Simulation summary

Within M06, Au₃SSe₃Ta (No. 160) is found to have a theoretical bandgap of 1.95 eV.
A Si dopant on a Ga site (next to 2 As and 2 P) in As₂Ga₅P₂Sb (No. 5) (sublattice concentration 1/15) was studied in PBEsol+D3 (remark: doubtful: it includes the strain energy of another functional's geometry), where its substitution energy equals 1.38 eV.
Within DFT (r2SCAN), neutral interstitial Ca in CaLaPt₄Sn₂ (No. 187) (supercell of 32 atoms) is found to have a density of states within about 0.4 eV of the Fermi energy of 0.414 states/eV per atom.
A neutral Se vacancy defect (site 2 of 5) in GaIn₇S₃Se₅ (No. 156) (supercell of 48 atoms) was studied in DFT-LDA, where its theoretical largest energy gap near the Fermi level equals 0.450 eV and its theoretical E_LUMO − E_HOMO equals 0.450 eV.
Within HISS, the CSiTi₃(001) surface (No. 62) (t_film = 5.9 Å) is found to have a theoretical bandgap of 0.00 eV.
the GeInLa₃(110) surface (No. 69) (t_film = 11.6 Å) was studied in DFT (r2SCAN), where its workfunction equals 3.00 eV.
Fe₂Pt₃ (No. 43) was studied in hybrid DFT (HSE06), where its density of states within about 0.2 eV of the Fermi energy equals 0.345 states/eV per atom, its spin polarization P close to the Fermi level equals -28.64 % and its largest atomic spin magnetic moment equals 3.574 μB.
Within HSEsol, a (100) film of Rb2MgHF3 (about 10 Å thick ({100} on the underlying tetragonal axes), with Cs for the outermost Rb) is found to have an electron affinity χ of 0.69 eV.
the GaLa₂N₃(001) surface (No. 15) (t_film = 11.9 Å) was studied in r2SCAN+D3(BJ)-ATM+SOC, where its theoretical direct band gap equals 1.941 eV.
A S dopant on a Te site in Te₂Y₆Zn (No. 189) (sublattice concentration 1/6) was studied in DFT (r2SCAN), where its substitution energy equals 0.00 eV.
Within AM05, a neutral As vacancy defect (site 3 of 3) in As₅Ga₄In (No. 119) (30-atom simulation cell, with respect to the elemental phases) (remark: doubtful: it includes the strain energy of another functional's geometry) is found to have an energy of formation of 3.27 eV.
Cd₃Se₄Sn (No. 123) was studied in r2SCAN+rVV10, where its density of states within about 0.4 eV of the Fermi energy equals 0.137 states/eV per atom.